Computed values

O2 Rh1 Sc2 in #139, wavelength: 633, thickness: 10; GGA-PBEsol; C* 15; solar absorptance αs (flat surface) 56 %; T_vis (daylight, 10 nm thick film) 53 %; photon-energy span of the hyperbolic band 0.45 eV; polarised reflectance contrast ΔR at 633 nm 14 points
B1 Pt2 Rb1 in #123, wavelength: 633, thickness: 10; GGA-PBEsol; C* 5; solar absorptance αs (flat surface) 63 %; T_vis (daylight, 10 nm thick film) 39 %; photon-energy span of the hyperbolic band 0.18 eV; polarised reflectance contrast ΔR at 633 nm 24 points
Ir1 Sn1 Zr1 in #189, wavelength: 633, thickness: 10; r2SCAN+rVV10; C* 2; solar absorptance αs (flat surface) 49 %; T_vis (daylight, 10 nm thick film) 19 %; photon-energy span of the hyperbolic band 0.45 eV; polarised reflectance contrast ΔR at 633 nm 10 points
TaWAs4 in Cm, wavelength: 633, thickness: 10; r²SCAN; C* 1; solar absorptance αs (flat surface) 54 %; T_vis (10 nm film) 24 %; photon-energy span of the hyperbolic band 0.10 eV
Heusler ScPd₂In in #225, wavelength: 633, thickness: 10; GGA-PBEsol; C* 1; solar absorptance αs (flat surface) 41 %; T_vis (10 nm film) 47 %; photon-energy span of the hyperbolic band 0.00 eV
Ca2 Ge1 Pt2 in #71, wavelength: 633, thickness: 10; GGA-PBE; C* 8; solar absorptance αs (flat surface) 44 %; T_vis (daylight, 10 nm thick film) 41 %; photon-energy span of the hyperbolic band 0.45 eV; polarised reflectance contrast ΔR at 633 nm 57 points
Li5Pt2P2 in R-3m, wavelength: 633, thickness: 10; r²SCAN; C* 17; solar absorptance αs (flat surface) 49 %; T_vis (daylight, 10 nm thick film) 49 %; photon-energy span of the hyperbolic band 0.41 eV; polarised reflectance contrast ΔR at 633 nm 33 points
Bi1 Se1 Y1 in #129, wavelength: 633, thickness: 10; r2SCAN+rVV10; C* 8; solar absorptance αs (flat surface) 46 %; T_vis (10 nm film) 47 %; photon-energy span of the hyperbolic band 1.51 eV